- a-InGaZnO₄ (low density, 4.75 g/cc), O atom (bonded to 1 In and 2 Zn; 3.71 Å from the defect) at an O vacancy holding two H (charge 0; as two H on metals; the missing O was bonded to 2 In, 1 Ga and 1 Zn; nearest metals Zn at 2.0 Å, Ga at 2.4 Å, In at 2.5 Å, In at 2.5 Å and Ga at 3.3 Å): r2SCAN meta-GGA (remark: such values missed their lab check; a learned potential made the glass) C_Q(¹⁷O) 4.56 MHz, quadrupole asymmetry parameter η 0.50